First-principles data

When Mg$_{8}$Ti$_{4}$O$_{7}$N$_{5}$ (C2/m) is calculated with r2SCAN, the transparency bandwidth above the lowest plasmon energy is 0.00 eV, the width of the hyperbolic energy window is 1.45 eV, the C* is 10, the L* colour parameter is 48, the CIELAB red–green component is -5 and the b* is 9.